DFT results

compound  case  theory  remark  trap charge state in equilibrium with E_F at E_v of 4H-SiC [e]  equilibrium defect charge with E_F aligned to the bottom of the conduction band of 4H-SiC [e]
P_C defect near the polar-face SiO₂/4H-SiC interface  4H-SiC(0001) Si-face/SiO₂, interface no. 1, 3.8 Å on the semiconductor side  TASK  one site in one model; shallow levels aren't counted  1  0.00